## GaNiTa in Cmcm
r2SCAN results
V/N: 13.8 Å3/atom

## Be2ZnN2 in R-3m
r2SCAN results
V/N: 8.9 Å3/atom